Simulation summary

formula, symmetry, system, functional, remark, result
Bi3AsSe3O4, Amm2, -, SevenNet-l3i5 (machine-learned potential), doubtful: the cell and its end members may not have kept one structure, mixing energy relative to Bi₄Se₃O₄ and As₄Se₃O₄ in the Amm2 structure -1.806 meV/atom
ordered YPt₂In₀.₅Ga₁.₅, P-4m2, "Va(Pt)× (site 3 of 3), 30-site supercell", DFT (r2SCAN), -, "avg. 1NN radial relaxation around the defect (+ outward, − inward) -0.070 Å; largest host-atom relaxation distance 0.341 Å"
ordered Ba₂.₅Ca₀.₅Mg₂, P4/mmm, "(101) facet, 4.2 Å thick film", BEEF-vdW, -, DOS within ~0.2 eV of E_F 1.979 states/eV per atom
Pd₇AlGe₂, I4/mmm, "Cu(Ge), on 1 of 6 sublattice sites", DFT (r2SCAN), -, substitution energy E_sub 1.46 eV
LaZnSi, I-4m2, "(100) facet, 8.5 Å thick film", DFT (r2SCAN), -, surface energy per unit area 1.32 J m⁻²
Bi₃Sb₂S, C2/m, -, DFT (r2SCAN), -, average volume per atom 29.9 Å³/atom
Nb₂B₃, Cmcm, "(001) facet, 9.3 Å thick film", DFT (PBEsol), -, WF 4.24 eV
K4In3GaS8, P1, -, hybrid DFT (HSE06), -, calculated energy band gap 3.27 eV
TiAl3, I4/mmm, "V substituting for Ti (site 1 of 2), 25% V", DFT (PBEsol), -, DOS within ~0.4 eV of E_F 0.437 states/eV per atom
Ta₅Pd, P4/mmm, "(110) facet, 9.3 Å thick film", r2SCAN+rVV10, -, calculated energy band gap 0.00 eV
A15 Mo₃Si, Pm-3n, "Re(Si), on 1 of 8 sublattice sites", DFT (r2SCAN), -, substitution energy E_sub 2.18 eV
Pd₄AuIn, C2/m, "(100) facet, 12.6 Å thick film", hybrid DFT (HSE06), -, DOS within ~0.2 eV of E_F 0.274 states/eV per atom